{"compound": "Co2PdSi6", "space_group": "P-3m1, no. 164", "method": "PBEsol", "density ρ [g/cc]": 5.364, "nearest-neighbor distance averaged over all atoms [Å]": 2.291, "lattice parameter along the a axis [Å]": 3.775, "c-axis lattice parameter [Å]": 9.850, "Pd-site bond length averaged over the 8 nearest neighbours [Å]": 2.489}